DFT results

We ran r²SCAN on PbSnSeTe (Pmm2) and found that its volume is 31 Å3/atom.